Computed values

crystal & system & method & remark & harmonic normal-mode frequency [cm⁻¹] \\
\hline
α-cristobalite SiO$_2$(101) with a single-silanol density of 4.9 nm⁻² & band of the Si-O stretch of O bonded to Mo and Si (mixed with the Mo-O stretch of O bonded to Mo and Si; rock of CH3 bonded to C; one mode per cell) at the reacting site after the step O-MoCl4* + AlEt3 → O-MoEtCl3* + AlEt2Cl (earlier: MoCl5 binds at O-H and loses Cl as HCl), 1.6 nm² supercell & rev-vdW-DF2 & such values missed their lab check in r2SCAN+rVV10; the product may have lower forms & 915 \\